First-principles data

According to a mean-field microkinetic model on rev-vdW-DF2 (worse than guessing on published processes), thermal ALD Rh on Rh(111), pulse sequence [RhCl(PF3)2]2 → CH3CH2OH (doses: 10 Pa for 2 s then 100 Pa for 10 s, with 5 s purges) (remark: this model missed its lab check; no growth of Rh; that may be false, as this functional puts deposition too far uphill; not yet steady) has a net Rh GPC at 200 °C of 0.00 atoms/nm².